Calculated properties

Q: What does PBEsol give for Mg diffusion along the Σ11 [1-10] symmetric tilt boundary with a (113) boundary plane in fcc Ir (remark: the same calculation in r2SCAN missed its lab check)?
A: The segregation energy relative to the most stable site in bulk Ir (negative = favourable) is -0.24 eV.